DFT results

1. MoP (molybdenum phosphide) [P6̄m2], Cd impurity, chemical potentials bounded by the elemental phases or spontaneous vacancy formation, competing compounds not considered: DFT (r2SCAN) (remark: this method missed its lab check) activation energy for P-vacancy-mediated diffusion at equilibrium under Mo-rich conditions, referenced to the most stable site 3.58 eV, equilibrium activation energy for diffusion by the P vacancy mechanism, relative to its most stable site (P-rich limit) 6.74 eV